DFT results

- bilayer of MoSSe (S-Mo-Se from the bottom) on WSe2 in AbA AcA stacking, site letters run upward, cations lowercase and anions uppercase, layers constrained to equal in-plane lattice constants: HSE06-D3(BJ) on r²SCAN+rVV10 geometries (remark: not checked against measurements; sensitive to the layer spacing, which this method didn't relax) energy relative to AbA BaB stacking 127.94 meV per unit cell